Calculated properties

Calculations on Ti4TaMo3Al2 (P4mm) with HSE06 (remark: doubtful: it includes the strain energy of another functional's geometry) yield a formation enthalpy of -0.28 eV/atom.
Calculations on CaZnTe2 (P-31m) with GGA-PBEsol yield a formation enthalpy of -0.79 eV/atom.
When BaMoO4 (I41/a) is measured, the formation enthalpy is -1507.5 kJ/mol, or -2.604 eV/atom (298 K). Calculations on scheelite-type BaMoO4 with vdW-DF2 yield a formation enthalpy of -2.99 eV/atom.
With PET-OMat-S (machine-learned potential), we obtain for K2TeS2 (Cmc21) a formation enthalpy of -0.82 eV/atom.
Calculations on Ca5Mg3Si4 (P-43m) with GGA-PBEsol yield a formation enthalpy of -0.36 eV/atom.
Calculations on GeSnTeSe (Cm) with LDA (remark: doubtful: it includes the strain energy of another functional's geometry) yield a formation enthalpy of -0.21 eV/atom.
Calculations on HfTiZn2 (P4mm) with r2SCAN+SOC yield a formation enthalpy of -0.16 eV/atom.
Calculations on InGa2Bi3 (I-4m2) with GGA-PBEsol yield a formation enthalpy of 0.06 eV/atom.